Q: What does HSE06 ΔSCF on HSE06+D3(BJ) geometries give for the mean line of the regular Se atoms inside the monolayer WSe2 in a stack of h-BN on monolayer WSe2 (remark: one small model of the interface)?
A: The difference of the Se 3d binding energy from that of gaseous H2Se (the solid's counted from the valence band maximum of monolayer WSe2, and the gas's from the vacuum level) is -8.40 eV.

Q: What does LAK ΔSCF on r2SCAN geometries give for the O atom (of those within 4 Å) whose 1s level changes most at interstitial H (charge -1) in amorphous In-Ga-O with In:Ga = 3:1 (remark: not checked against measurements; a learned potential made the glass; some sites aren't minima in HSE06; some sites include a lasting rearrangement of the glass; most sites probably have a lower form)?
A: The dispersion (1 s.d.) of oxygen 1s core-level shifts among 16 sites is 0.38 eV.

Task: estimate the rev-vdW-DF2 result for an ordered monolayer of the phosphonic acid C11H25O3P (R-PO(OH)2 → RPO3H* + H*, R = undecyl, H* on a surface anion) on unmodified WO₃(001) in the monoclinic phase (molecular coverage 3.69 nm⁻², 2 per periodic cell) (remark: protons moved, so the layer isn't quite the equation's product).
Answer: n(gauche) for the tail bonds 0 per cell, number of adsorbate–surface bonds averaged over the molecules 1 per molecule and bond length ⟨r(O_mol–W_surf)⟩ 2.18 Å

Q: What does PBEsol ΔSCF on r2SCAN+rVV10 geometries give for an N atom (bonded to 2 C and Si, and to Si of the surface; one of 2 alike) of intact adsorbed SiMe2(NMe2)2 on clean CoSi₂(111) with the surface stacking sequence Si/Co/Si (θ = 0.91 nm⁻²) (remark: its lab check passed, but had no case like this)?
A: The EB(N 1s) (EF = 0, calibrated to one experimental line) is 400.19 eV.